Within r2SCAN meta-GGA, Ti3Sn2O10 (space group Cmm2, orthorhombic) is found to have an energy offset between the first and second valence bands of 0.03 eV. Within r²SCAN+rVV10, Ag6InCl12 (space group R-3, rhombohedral) is found to have a NN Ag–Cl separation of 2.50 Å and a NN In–Cl separation of 2.52 Å.